{"compound": "ZnPtGe", "space_group": "P4/nmm", "method": "r2SCAN meta-GGA", "states at the Fermi level per eV per atom of its element (Pt 5d)": 0.19, "states at the Fermi level per eV per atom of its element (Zn 3d)": 0.005, "states at the Fermi level per eV per atom of its element (Ge 4s)": 0.069, "states at the Fermi level per eV per atom of its element (Ge 4p)": 0.32}